Computed values

crystal & space group & case & functional & remark & highest-frequency Γ mode without LO–TO splitting [cm^-1] \\
\hline
Br6K2NaU & Fm-3m & - & SevenNet-0 (machine-learned potential) & without LO-TO splitting & 174 \\
Co2GeNb2Si & Pmc21 & - & PET-OMat-S (machine-learned potential) & without LO-TO splitting & 419 \\
MnNb2O6 & P42/mnm & - & DFT-PBEsol & without LO-TO splitting & 807 \\
CoMgRuZr & F-43m & - & DFT (r2SCAN) & without LO-TO splitting & 315 \\
Hf2Mn3Re & R-3m & - & MACE-MPA-0 (machine-learned potential) & without LO-TO splitting & 298 \\
Pb2Zr & Fddd & - & SevenNet-l3i5 (machine-learned potential) & without LO-TO splitting & 168 \\
Re3P & I-4 & - & DFT (r2SCAN) & without LO-TO splitting & 448 \\
C4H3BrN2 & P21/c & under 4 GPa & rVV10 & without LO-TO splitting & 3125 \\
CoHf3IrSi4 & Cm & - & PET-OMat-S (machine-learned potential) & without LO-TO splitting & 472 \\
CsS2Sc & P63/mmc & - & SevenNet-l3i5 (machine-learned potential) & without LO-TO splitting & 323 \\
Pd3V & P63/mmc & - & rVV10 & without LO-TO splitting & 234 \\
C10H8I2N2Pt & C2/c & under 6 GPa & PET-MAD-S 1.6+D3(BJ) (machine-learned potential) & without LO-TO splitting & 3240 \\